Calculated properties

## Ag2ZnSiO4 (Pc)
DFT (PBEsol) results
lowest ω_opt(Γ) (< 0 if imaginary): 39.55 cm⁻¹

## TiVCo2Bi2 (P-4m2)
PET-OMat-S (machine-learned potential) results
volume per atom: 18 A^3/atom

## WMn2Si (Fm-3m, no. 225)
r2SCAN+rVV10 results
remark: doubtful: it includes the strain energy of another functional's geometry
formation energy per atom: -0.2 eV per atom

## Cu6MgAl (P-6m2, no. 187)
HISS results
remark: doubtful
average DOS within approximately ±0.2 eV of the Fermi level: 0.251 states/eV per atom

## MnCrAl (P4/nmm, no. 129)
DFT (PBEsol) results
theoretical density: 6.330 g/cm^3
mean distance to the closest neighbouring atom: 2.402 angstrom
unit-cell parameter a: 2.852 angstrom
unit-cell edge length c: 8.640 angstrom
average distance from the Cr site to its 8 nearest neighbors: 2.449 angstrom

## Ti3AsN2 (P63/mmc, no. 194)
DFT-LDA results
average DOS within approximately ±0.4 eV of the Fermi level: 0.522 states/eV per atom

## Ba2PdPtTe2 (Pc, no. 7)
DFT (PBEsol) results
volume per atom: 28 A^3/atom

## BaMgAlSn2 (I-4m2, no. 119)
MS2 results
computed E_gap: 0.0 eV

## Ba2In3Ge (R-3m, no. 166)
hybrid DFT (HSE06) results
volume per atom: 29 A^3/atom

## HfZrNi4B4 (Cmmm, no. 65), +1.2% shear strain between [001] and [010]
DFT (r2SCAN) results
mean distance to the closest neighbouring atom: 2.076 angstrom
minimum distance from B to its nearest neighbors: 1.768 angstrom
maximum distance from B to its first-shell neighbors: 1.779 angstrom

## Ga4In2PSb5 (P3m1), +2.4% biaxial strain in the (11-20) plane
DFT (PBEsol) results
strain energy per atom: 10.52 meV atom⁻¹
average in-plane stress (tensile positive): 2.293 GPa

## Hf2N2Se (Immm, no. 71), on the lattice of Hf2N2S
DFT (PBEsol) results
mean distance to the closest neighbouring atom: 2.217 angstrom
average distance from the Se site to its 4 nearest neighbors: 2.670 angstrom

## Ba3SrLi3AgAs4 (Cm, no. 8)
DFT (r2SCAN) results
volume per atom: 27 A^3/atom

## Co3IrSb4TeSe3 (R3, no. 146)
vdW-DF results
m_e*: 0.48 m_e

## ZnGa2SnN4 (I-4)
MACE-MPA-0+D3(BJ) (machine-learned potential) results
remark: without LO-TO splitting
top zone-centre optical mode: 644 cm⁻¹

## Ca4PbTe5 (I4/mmm, no. 139), +3.6% shear strain between [100] and [001]
DFT (PBEsol) results
remark: without LO-TO splitting
top zone-centre optical mode: 185 cm⁻¹

## PbC2O4 (C2/c, no. 15)
r2SCAN+rVV10 results
theoretical density: 5.425 g/cm^3
mean distance to the closest neighbouring atom: 1.422 angstrom
unit-cell parameter a: 10.45 angstrom
b-axis length: 5.319 angstrom
unit-cell edge length c: 7.739 angstrom
conventional unit cell angle β: 122.8 deg

## TaW6 (R-3m, no. 166)
LDA+SOC results
average DOS within approximately ±0.2 eV of the Fermi level: 0.392 states/eV per atom

## Ti3Zn2Si (P4/mmm)
PET-OMat-S (machine-learned potential) results
remark: without LO-TO splitting
top zone-centre optical mode: 345 cm⁻¹

## Ti2N2O (Cmc21, no. 36)
DFT (r2SCAN) results
highest phonon frequency at q = 0 for the cell used in the calculation: 879.7 cm⁻¹

## Y4C2SSe (P-6m2, no. 187)
hybrid DFT (HSE06) results
remark: doubtful
computed minimum vertical band gap: 0.984 eV

## Ru3Zn (Pmmm, no. 47)
hybrid DFT (HSE06) results
lowest ω_opt(Γ) (< 0 if imaginary): 118.8 cm⁻¹

## NaGeO6I (P312, no. 149)
SevenNet-0 (machine-learned potential) results
formation energy per atom: -1.1 eV per atom

## Cd2Mg2S3Se (Pmm2)
hybrid DFT (HSE06) results
computed minimum vertical band gap: 2.797 eV

## CsK2SbO4 (I-42m, no. 121), at 5 GPa
vdW-DF3-opt2 results
volume per atom: 19 A^3/atom

## Nb5Ru (P4/mmm, no. 123)
OFR2 results
computed E_gap: 0.0 eV

## PtAlO4 (Cmmm, no. 65)
MS0 results
volume per atom: 10 A^3/atom

## TiVI6 (P-31m, no. 162)
PBEsol+SOC results
remark: not the ground state
net spin moment: 0.3 μB/atom

## ZrFeIrIn (F-43m, no. 216)
hybrid DFT (HSE06) results
volume per atom: 16 A^3/atom

## Na2KPS4 (I-42m, no. 121)
hybrid DFT (HSE06) results
computed E_gap: 3.8 eV

## Zn5S2SeTe2 (I-4m2)
DFT (r2SCAN) results
lowest ω_opt(Γ) (< 0 if imaginary): 47.11 cm⁻¹
average lattice thermal conductivity at 300 K: 9.544 W m⁻¹ K⁻¹
lattice thermal conductivity perpendicular to the c axis at 300 K: 11.17 W m⁻¹ K⁻¹
lattice thermal conductivity (κ_xx + κ_yy + κ_zz)/3 at 300 K with one isotope per element: 9.879 W m⁻¹ K⁻¹

## CdHg4S5 (Imm2, no. 44)
DFT (r2SCAN) results
theoretical density: 6.891 g/cm^3
mean distance to the closest neighbouring atom: 2.557 angstrom
unit-cell parameter a: 4.189 angstrom
b-axis length: 20.92 angstrom
unit-cell edge length c: 5.912 angstrom
average distance from the S site to its 4 nearest neighbors: 2.563 angstrom